RbScTe2 (space group No. 166) by AM05 => formation energy from the elements -1.21 eV/atom
C24H12Cl4N4O2S8 (space group P-1), at 2 GPa by HSE06+D3(BJ) => average DOS within approximately ±0.4 eV of the Fermi level 0.056 states/eV per atom
HfZn3AlGa2 (space group No. 15) by PET-MAD-S 1.6 (machine-learned potential) => V/N 17.8 Å3/atom
Hf2Zr2Se7Te (space group Pm), +0.75% uniaxial strain along [100] by rev-vdW-DF2 => elastic strain energy 0.383 meV per atom, axial stress under uniaxial loading (tensile positive) 0.653 GPa